PBEsol predicts that a thin (100)-oriented layer of Ag2NiSn (thickness t ≈ 9 Å (ordered-cell indices), Co substitution at the outermost Ni sites) has a mean nearest-neighbour distance of 2.699 Å, a thickness t measured between outermost atomic centres of 7.124 Å and a nearest-neighbour separation between a substitutional atom and the host film of 2.569 Å.

PBEsol predicts that the (11-20) surface of Tl3AsSe3 (R3m) (4.9 Å film) has a specific surface energy of 0.24 J m-2.

MACE-MPA-0+D3(BJ) (machine-learned potential) predicts that the (100) surface of alpha-PbO2-type SnO2 (Pbcn) (7.2 Å film) has a specific surface energy of 1.93 J m-2.

PW91 predicts that the (001) surface of AlNO4 (P2_1, No. 4) (7.9 Å thick film) has a CBM depth below vacuum of 6.51 eV.